Calculated properties

When cyclo[C(CH$_{2}$CH$_{3}$)(SiCl$_{2}$)CHCHCHCH](ads) → cyclo[C(CH$_{2}$CH$_{3}$)(SiCl)CHCHCHCH](ads) + Cl(ads) on the mixed Ru/Si-terminated (110) surface of CsCl-structured RuSi is calculated with RPBE//rev-vdW-DF2 (remark: not checked against measurements), the ΔE$_{rxn}$ (species adsorbed separately) is 0.26 eV.